Simulation summary

monoclinic La4SeSO12 (space group C2) was studied in PBEsol, where its energy of mixing from La2SO6 and La2SeO6 in the C2/c structure equals 2.195 meV/atom.

Within r2SCAN, a neutral Sn self-interstitial in monoclinic Sn2Zr2S7Se (space group Cm) (24-atom supercell, elemental reference states) is found to have a formation energy of -0.3 eV.

Within optB88-vdW, In4Ga4SbAs3Bi4 (space group R3m) is found to have a calculated band gap of 0.0 eV.

rhombohedral In3GaAs4(11-20) (space group R3m) (4.3 Å slab) was studied in PBE, where its mean distance to the nearest neighbour equals 2.554 Å, its distance between the film's outermost nuclei equals 2.817 Å and its shortest distance between two atoms equals 2.431 Å.

Within GFN1-xTB (tight binding), the neutral vacancy (site 1 of 2) in R8 germanium (supercell size: 32 atoms) is found to have a density of states within about 0.4 eV of the Fermi level of 0.309 states/eV per atom.

A Se substitutional on Te in cubic BiPtTe (space group P213) (1-in-8 replacement) was studied in r2SCAN, where its density of states within about 0.4 eV of the Fermi level equals 0.427 states/eV per atom.

Within PBEsol, a neutral Si vacancy defect (site 4 of 7) in monoclinic SnSi7C8 (space group Pm) (32-atom supercell, elemental reference states) is found to have a formation energy of 7.4 eV.

Within rSCAN, a S substitutional on N in trigonal In3NPAs (space group P3m1) (1-in-4 replacement) (remark: doubtful: it includes the strain energy of another functional's geometry) is found to have a substitution energy of -2.6 eV.